When Ti6PdSb (Pm-3, no. 200) is calculated with PET-MAD-S 1.6 (machine-learned potential), the bulk modulus B0 is 115 GPa. We ran PBEsol on Ta3V3CrGa (R3, no. 146) and found that its bulk modulus B0 is 202 GPa. When HfMnIrRh (F-43m, no. 216) is calculated with PBEsol, the bulk modulus B0 is 210 GPa. When Ba4Au3 (C2/m, no. 12) is calculated with HSE06, the bulk modulus B0 is 19 GPa. When BaCaCdAs2 (Cmc21, no. 36) is calculated with PBEsol, the bulk modulus B0 is 46 GPa. When Au3AgSn3 (R-3, no. 148) is calculated with PBEsol, the bulk modulus B0 is 67 GPa. When Fe6Co2PdPtNi6 (Fmm2, no. 42) is calculated with PET-OMat-S (machine-learned potential), the bulk modulus B0 is 115 GPa. We ran PBEsol on Mg6NiO8 (Fm-3m) and found that its bulk modulus B0 is 147 GPa.